rev-vdW-DF2 run on ZnS in P4₂/mnm finished: computed band gap = 2.1 eV [experiment: ZnS (sphalerite, F-43m): band gap 3.7 eV (0 K)]
PET-MAD-S 1.6+D3(BJ) (machine-learned potential) run on CdI2-type NiO₂ finished: mean lattice thermal conductivity at 300 K = 232.2 W/(m K), lattice thermal conductivity across the c axis at 300 K = 344.7 W/(m K), lattice thermal conductivity along the c axis at 300 K = 7.230 W/(m K), mean lattice thermal conductivity at 300 K with a single isotope of each element = 276.1 W/(m K)
HSE06 run on IrRh₂Al₃ in P4/mmm finished: bulk modulus = 231 GPa
HSE06 run on LaAu₄In in F4̄3m, cell parameters taken from LaCu₄In finished: density of states within about 0.2 eV of the Fermi level = 0.192 states/eV per atom